Compound; Symmetry; Case; Theory; Remark; Result
cubic HfZrW4; #216; -; DFT (PBEsol); -; density of states N(E) averaged over approximately EF ± 0.2 eV 0.430 states/eV per atom
orthorhombic LiCuO; #67; -; DFT (PBE); -; "a-axis lattice constant 5.683 Å; unit-cell edge length b 6.097 Å; c-axis lattice parameter 4.413 Å; density 3.757 g/cm^3; mean nearest-neighbour (NN) spacing 1.840 Å"
orthorhombic Hg3Cd3STe5; #47; -; MACE-MPA-0 (machine-learned potential); -; lowest optical phonon frequency at Γ (imaginary shown as negative) -42.03 cm-1
rhombohedral PbZnTe2; #166; -; DFT (PBE); -; E_f -0.3 eV atom⁻¹
rhombohedral W2Rh2C; #166; -2.25% isotropic strain within the (0001) plane; DFT (PBEsol); -; volume 12 Å³ per atom
rhombohedral PbCdSe2; #166; +3% biaxial strain in (0001), no Poisson relaxation; DFT (PBEsol); doubtful: the gap is so narrow that the bands may be inverted; electron band mass 0.18 m_e
cubic Cs3Rb; #225; -1% isotropic strain within the (111) plane; DFT (PBE); -; "density of states N(E) averaged over approximately EF ± 0.2 eV 1.081 states/eV per atom; mean magnitude of the group velocity on the Fermi surface 4.498 10⁵ m/s"
W2Pt; Fm-3m; -; DFT (PBEsol); -; volume 18 Å³ per atom
tetragonal IrAl2; #123; -; RPBE; -; "density of states N(E) averaged over approximately EF ± 0.2 eV 0.314 states/eV per atom; mean magnitude of the group velocity on the Fermi surface 8.608 10⁵ m/s"
trigonal In3PAsSb; #156; -; PBE+D3; -; E_f -0.2 eV atom⁻¹
rhombohedral TiVMoC2; #160; -; DFT (PBE); -; "a-axis lattice constant 3.026 Å; c-axis lattice parameter 21.23 Å; density 6.475 g/cm^3; mean nearest-neighbour (NN) spacing 2.091 Å"
tetragonal CrWVO6; #113; -; MACE-MPA-0 (machine-learned potential); -; lowest optical phonon frequency at Γ (imaginary shown as negative) 89.58 cm-1